When the (110) surface of FePtNi2 (Pmmm) (8.5 Å film) is calculated with DFT-PBE, the surface energy per unit area is 1.70 J/m2.
When Al incorporated on the Co sublattice (site 2 of 2) in Ni$_2$Co$_3$Si$_{10}$ (C2/m, no. 12) (1 out of 6) is calculated with DFT-r2SCAN (remark: doubtful: it includes the strain energy of another functional's geometry), the substitution energy E$_{sub}$ is 3.54 eV.
We ran MACE-MPA-0 (machine-learned potential) on a (1 0 0)-oriented surface of WNbSi$_4$ (C2/m, no. 12) (4.0 Å slab) and found that its surface energy per unit area is 1.92 J/m2.
When a sheet of Pt3Se4S2 (R3) (2 layers) is calculated with optB88-vdW, the computed band-gap energy is 0.62 eV.
We ran DFT-PBEsol on N incorporated on the O sublattice (next to 2 Ge and 1 Ti) in TiGeO$_4$ (Cmmm, no. 65) (25% N-doped) and found that its total spin magnetic moment of the cell is 1 Bohr magnetons and its highest spin magnetic moment among all atomic sites is 0.563 Bohr magnetons.
When a neutral Al-site vacancy (site 1 of 8) in Al$_8$P$_3$As$_5$ (Cm, no. 8) (calculated in a cell of 32 atoms) is calculated with DFT-PBE (remark: doubtful: the moment doesn't fit the electron count, so bands are partly filled on this k-mesh), the total spin magnetic moment of the cell is 1.111 Bohr magnetons and the highest spin magnetic moment among all atomic sites is 0.182 Bohr magnetons.
We ran DFT-PBE on a neutral O vacancy (next to 2 Ti) in Pb2TiSnO6 (Amm2) (30-atom cell, from the pure elements) and found that its defect formation enthalpy ΔH$_f$ is 4.49 eV.
When wolframite-type scandium tantalate (P2/c, no. 13) is calculated with DFT-PBEsol, the computed width of the largest electronic gap close to E$_F$ is 4.139 eV and the computed electronic gap between occupied and empty levels is 4.139 eV.
We ran DFT-PBE on a (11$\bar{2}$0)-oriented surface of CuPt-ordered GaAlAs$_2$ (6.1 Å slab) and found that its surface energy per unit area is 0.68 J/m2.
We ran DFT-PBEsol on a (11$\bar{2}$0)-oriented surface of InN (indium nitride) (7.1 Å slab) and found that its average nearest-neighbour interatomic distance is 2.099 Å, its film thickness (nucleus to nucleus) is 5.405 Å and its shortest nearest-neighbor distance is 2.064 Å.
When Hf6ZrSnO16 (Amm2) is calculated with DFT-PBEsol, the formation energy from the elements is -3.38 eV/atom.
When Sn$_2$PbCd$_3$S$_6$ (Pm, no. 6) is calculated with DFT-PBE, the average bond length from Pb to its 6 closest atoms is 2.948 Å and the average bond length from Cd to its 6 closest atoms is 2.813 Å.
We ran PET-OMat-S+D3(BJ) (machine-learned potential) on a neutral Si-site vacancy (site 2 of 3) in Ge$_3$Si$_3$N$_8$ (Pm, no. 6) (28-atom supercell, elemental reference states) and found that its defect formation enthalpy ΔH$_f$ is 11.52 eV.
We ran DFT-HSE06 on As incorporated on the Se sublattice (site 2 of 3) in Ga$_4$TeSe$_3$ (P3m1, no. 156) (16.7% As-doped) and found that its computed electronic gap between occupied and empty levels is 0.000 eV.
We ran DFT-PBE on GeSiO$_4$ (Pmmm, no. 47) and found that its atomic volume is 8.9 Å3/atom.
We ran LAK on In3Al2AsSb4 (Cm) and found that its computed width of the largest electronic gap close to E$_F$ is 0.569 eV and its computed electronic gap between occupied and empty levels is 0.569 eV.
We ran HSE06@PBE on a (11$\bar{2}$0)-oriented surface of CdMgS$_2$ (R3m, no. 160) (4.1 Å slab) and found that its computed band-gap energy is 3.78 eV.
When a (1 1 0)-oriented surface of ZrGeTe$_4$ (Cmc2$_1$, no. 36) (7.7 Å slab) is calculated with DFT-r2SCAN, the electron affinity is 4.31 eV.
We ran DFT (LDA) on a (10$\bar{1}$0)-oriented surface of CrMo$_3$N$_4$ (P$\bar{3}$m1, no. 164) (9.8 Å slab) (remark: doubtful) and found that its electronic density of states near the Fermi level (within about 0.2 eV) is 0.585 states/eV per atom.
We ran PET-MAD-S 1.6 (machine-learned potential) on MgHfB$_4$ (Immm, no. 71) and found that its formation energy from the elements is -0.63 eV/atom.
We ran MACE-MPA-0 (machine-learned potential) on a neutral Nb-site vacancy in NbTaLiNaO$_6$ (R3, no. 146) (40-atom supercell, elemental reference states) and found that its defect formation enthalpy ΔH$_f$ is 14.64 eV.
We ran DFT-PBE on beta-quartz germanium dioxide and found that its effective mass of electrons is 0.37 m_0.
We ran DFT-r2SCAN on a neutral W vacancy in NbWSe4 (P-6m2) (24-atom cell) and found that its electronic density of states near the Fermi level (within about 0.4 eV) is 0.670 states/eV per atom.
We ran DFT-PBEsol on a neutral P-on-Ga antisite (next to 3 P and 1 Sb) in Ga2Al2PSb3 (R3m) (32-atom cell) and found that its average nearest-neighbor outward relaxation at the defect site is -0.002 Å and its greatest distance moved by any host atom is 0.183 Å.